Simulation summary

(101̄0) AuSn₂Sb surface [#166], 7.3 Å thick layer
functional: HSEsol
theoretical band gap: 0.00 eV